DFT results

Within DFT-PBEsol, TiO2 in the rutile structure with Ti partially replaced by In and V (1 and 1, respectively, in 16 formula units) (most stable ordering identified (Cm), optimized at zero stress, undistorted rutile axes labeled so that a ≤ b) (remark: the same calculation in PBEsol on the r2SCAN+rVV10 structure missed its lab check) is found to have an ε_∞ along a of 7.00, an ε_∞ along b of 7.00 and a clamped-ion dielectric constant in the c direction of 8.16.